First-principles data

## MgTa2O6 (P42/mnm), interstitial O, in the growth that favours it most
r²SCAN with HSE06 band edges results
remark: further charges may be stable
ΔH_f (E_F = E_VBM + E_g/2): 2.88 eV

## hexagonal BN, B vacancy, optimal growth conditions for forming the defect
r²SCAN+rVV10 with HSE06 band edges results
remark: The perfect crystal gains by a distortion that a defect or a carrier set off in another calculation, so it is probably unstable at 0 K, and these numbers are for the undistorted form
formation energy (charge +3, Fermi level at VBM): 7.13 eV
formation energy (charge +2, Fermi level at VBM): 6.76 eV
formation energy (charge +1, Fermi level at VBM): 6.95 eV
formation energy (charge 0, Fermi level at VBM): 8.33 eV
formation energy (charge -1, Fermi level at VBM): 9.95 eV
formation energy (charge -2, Fermi level at VBM): 14.37 eV

## Cd₄TeSe₃ (P-43m), Li substitutional on Cd, optimal growth conditions for forming the defect
r²SCAN+rVV10 with HSE06 band edges results
remark: further charges may be stable
ΔH_f (E_F = E_VBM + E_g/2): 0.54 eV

## Ca₂PtSnO₆ (P2₁/c), Er substitutional on Ca, optimal growth conditions for forming the defect
r²SCAN with HSE06 band edges results
remark: further charges may be stable
ΔH_f (E_F = E_VBM + E_g/2): 0.50 eV

## beta-WB (Cmcm), (010) surface, ending in B over W
DFT (r2SCAN) results
mean tensile surface stress (τ_11 + τ_22)/2: 4.8 N/m

## In₃AlP₄ (P-43m), P vacancy
r²SCAN with HSE06 band edges results
remark: further charges may be stable
emission bandwidth at 300 K for hole capture by a center of charge -1: 0.37 eV

## Nd₁₀S₁₉ (P4₂/n), Nd vacancy, Wyckoff site 8g, x = 0.06, y = 0.15, z = 0.9, growth conditions minimizing the defect's E_form
r²SCAN with HSE06 band edges results
formation energy (charge -3, Fermi level at VBM): 3.87 eV

## AgGaS2 (Pna21), (110) surface, ending in AgS over Ag, from the bulk band edges
DFT (r2SCAN) results
E_vac − E_VBM: 6.5 eV

## C6H6MnN4S2 (P21/c)
hybrid DFT (HSE06) results
theoretical monolayer energy gap: 4.44 eV

## Tl₂Cu(SeO₄)₂·6H₂O Tutton's salt(010) surface, terminated by O over H
DFT (r2SCAN) results
local moment on the copper atoms nearest the surface: 0.74 μ_B

## In₂GeSe(101) surface (I-42d), terminated by half a layer of In over Se, from the bulk band edges
r²SCAN+rVV10 results
E_vac − E_VBM: 5.1 eV

## Ca4IrO6 (R-3c), (11-20) surface, ending in Ca2O2 over Ca
DFT (r2SCAN) results
γ_surf: 1.0 J/m²

## Ta₆C₃N(01-12) surface (R3), terminated by 2 Ta over 2 C
DFT (r2SCAN) results
work function φ: 3.7 eV

## Y₂AlCrO₆(010) surface (P2₁/c), terminated by 2 O over Y, from the bulk band edges
hybrid DFT (HSE06) results
conduction band minimum below the vacuum level: 1.6 eV

## Ba₈Sb₄H₂O(101) surface (I4/mmm), terminated by half a layer of BaO over Ba, from the bulk band edges
hybrid DFT (HSE06) results
conduction band minimum below the vacuum level: 1.4 eV

## alpha-PbO2-type TiO₂, O vacancy
r²SCAN with HSE06 band edges results
remark: further charges may be stable
emission bandwidth at 300 K for hole capture by a center of charge +1: 0.57 eV